Formula & Symmetry & Theory & Result \\
\hline
BeV₂O₆ (beryllium vanadium oxide) & P4₃2₁2, #96 & HSE06 & calculated lowest direct bandgap 4.22 eV \\
Na₄Cu₂S₃ (sodium copper sulfide) & C2/m, #12 & HSE06 & calculated lowest direct bandgap 2.81 eV \\
PtGeI₆ & R3̄, #148 & r2SCAN+D4 & calculated lowest direct bandgap 0.86 eV \\
SrAlSiH & P3m1, #156 & HSE06 & calculated lowest direct bandgap 1.73 eV; calculated density 3.14 g/cm³; E_hull (compound itself excluded from the hull) -55 meV atom⁻¹ \\